Calculated properties

| Crystal | Space group | measured | Theory | Result |
|---|---|---|---|---|
| NaCrPuO6 | C2/c, monoclinic | - | r2SCAN+U | mean atoms-in-molecules (AIM) charge on Na 0.91 e; mean atoms-in-molecules (AIM) charge on Cr 2.18 e; mean atoms-in-molecules (AIM) charge on Pu 2.54 e; mean atoms-in-molecules (AIM) charge on O -0.94 e |
| LiZnNiF6 | P42nm, tetragonal | - | r2SCAN+U shifted to the HSE06 gap | static refractive index n(0) 1.69; high-frequency relative permittivity 2.86; real part of the complex refractive index at 589 nm 1.78; birefringence in the long-wavelength limit 0.073; optical birefringence at 589 nm 0.124; Abbe's number 6.6 |
| K2Ta3Cl9 | C2/m | - | HSE06 | calculated minimum direct energy gap 1.91 eV; calculated energy gap including spin-orbit interaction 1.78 eV; calculated lowest direct bandgap including spin-orbit interaction 1.81 eV |
| Ca2Rh3Ge | R-3m, rhombohedral | - | r2SCAN | worst-axis ρ_0λ 17.7 ×10⁻¹⁶ Ω m² |
| Pb5(PO4)3Cl | P63/m, hexagonal | density 7 g/cm³ (pyromorphite, specific gravity, rounded value) | r2SCAN | energy above the hull (EAH) 0.0 meV per atom; crystal binding energy relative to isolated atoms 4.88 eV atom⁻¹; ρ 7.06 g cm⁻³; formation energy with SOC -1.959 eV atom⁻¹ |
| ErSc2In3Se6 | C2/m, monoclinic | - | r2SCAN+rVV10 | average volume per atom 26 A^3/atom |
| Cs2TlMoBr6 | Fm-3m, cubic | - | r2SCAN+U+rVV10 | occupation n_5p per Cs atom 6.0; occupied Cs 5p band center relative to the valence band maximum -7.25 eV; occupation n_6s per Tl atom 1.9; occupied Tl 6s band center relative to the valence band maximum -3.35 eV; occupation n_6p per Tl atom 1.0; occupation n_4d per Mo atom 4.6 |
| Ta5Ge3B | P63/mcm | - | r2SCAN | interband ε_2 at 0.5 eV 65; interband ε_2 at 0.75 eV 57; interband ε_2 at 1 eV 44; interband ε_2 at 1.25 eV 34; interband ε_2 at 1.5 eV 29; interband ε_2 at 2 eV 22 |